Simulation summary

Crystal & Space group & Case & Theory & ²⁷Al nuclear quadrupole coupling constant (NQCC) [MHz] & Local spin population from Voronoi analysis [electrons] \\
\hline
wurtzite aluminium nitride & - & pair made of a vacancy on the Al sublattice and interstitial H, charge 0, spin 1, about Cs symmetry, nucleus: Al with 4 N at 1.87 to 1.89 Å, 1.87 Å from the atom with the most spin, mean of 2 alike, the lower in isotropic coupling's size of 2 such & PBEsol on HSE06 geometries & 2.48 & 0.000 \\
alpha-aluminum(III) oxide & R-3c, rhombohedral & pair made of a C dopant on an O site and a vacancy on the O sublattice, charge -1, spin 1/2, about C1 symmetry, nucleus: Al with 4 O at 1.82 to 2.04 Å and 1 C at 1.88 Å, 3.63 Å from the atom with the most spin & r2SCAN on HSE06 geometries & -17.3 & 0.024 \\